DFT-HSE06 predicts that rhombohedral Mg₂Co₃Ga (space group R-3m) ((0001) in-plane biaxial strain of +2%, no out-of-plane cell relaxation) has a density of states N(E) averaged over approximately EF ± 0.2 eV of 0.190 states/eV per atom, a spin polarization near the Fermi level of 31.31 % and a largest local magnetic moment (spin contribution) of 2.034 μ_B.

DFT-PBEsol gives TiV2Au (space group F-43m) a density of states N(E) averaged over approximately EF ± 0.2 eV of 1.256 states/eV per atom, a mean magnitude of the group velocity on the Fermi surface of 2.196 10⁵ m/s, a shear modulus (VRH average) of 42.92 GPa, an E_VRH of 119.4 GPa, an elastic stiffness c11 of 240.0 GPa and an elastic stiffness c12 of 154.8 GPa.

DFT-PBEsol predicts that h-ZrRuP (space group P-62m) (remark: doubtful: the average over energy may be far from the value at the Fermi level itself, and can even change the other way) has a density of states N(E) averaged over approximately EF ± 0.2 eV of 0.638 states/eV per atom.

DFT-r2SCAN predicts that orthorhombic Ni₅In (space group Cmmm) has a density of states N(E) averaged over approximately EF ± 0.2 eV of 0.950 states/eV per atom, a spin polarization near the Fermi level of -62.90 % and a largest local magnetic moment (spin contribution) of 0.611 μ_B.